Simulation summary

compound; symmetry; case; functional; result
monoclinic Y6C3Se2S; C2/m; external pressure of 4.5 GPa; vdW-DF3-opt1; volume 18.5 Å³ per atom
tetragonal KRb2TeH; P4/mmm; +1% [100] uniaxial strain; SG4; "energy relative to the unstrained cell 0.288 meV/atom; uniaxial stress, positive in tension 0.309 GPa"
hexagonal Os2B3; P63/mmc; -; LDA; volume 9.3 Å³ per atom
tetragonal AlCoTi; I4mm; -; r²SCAN; "resistivity from phonons at 300 K (in the basal plane) 55.91 μΩ cm; resistivity from phonons at 300 K (along c) 38.71 μΩ cm; electron-phonon coupling constant λ 0.588; electrons' mean free path at 300 K 3.415 nm"